| compound | system | theory | remark | result |
|---|---|---|---|---|
| bare Ti(0001) substrate | ordered monolayer of the phosphonic acid C12H27O3P (R-PO(OH)2 → RPO3H* + ½ H2, R = dodecyl), 4.49 molecules per nm², 1 per cell | BEEF-vdW on rev-vdW-DF2 geometries | not checked against measurements; r2SCAN+rVV10's magnetism here may be an artefact; without spin, though the layer may be magnetic | reaction energy per molecule (from the uncoated surface and the gas, negative if favourable) -4.14 eV |
| bare Ni(111) substrate | ordered monolayer of the amine C18H39N (R-NH2 → RNH2*, R = octadecyl), 4.81 molecules per nm², 1 per cell | BEEF-vdW on rev-vdW-DF2 geometries | not checked against measurements | reaction energy per molecule (from the uncoated surface and the gas, negative if favourable) -1.50 eV; work function of the uncoated surface 5.27 eV |